Within r2SCAN meta-GGA, SrPb$_{2}$F$_{6}$ (strontium lead fluoride) in I4/mmm is found to have a volume of 17 Å³ per atom. TeSe5 in P2 was studied in r²SCAN with independent particles and optB86b-vdW's gap, where its electronic permittivity by independent particles equals 25.17 and its spread of the onset of absorption between polarisations equals 0.34 eV.